DFT results

regular As-As bond with added H and OH near the interface of Al2O3 on As-terminated In0.5Ga0.5As(001), top interface Al2O3/In0.5Ga0.5As(001) with As termination, no. 1, 1.2 Å on the In0.5Ga0.5As side by TASK (remark: one site in one model; one charge is only metastable; a lower structure may be missing; includes a wider rearrangement of the stack; the same calculation in HSE06 missed its lab check) → transition level above valence band of In0.5Ga0.5As (0/-1) 2.15 eV, transition level above valence band of In0.5Ga0.5As (0/-2) 1.15 eV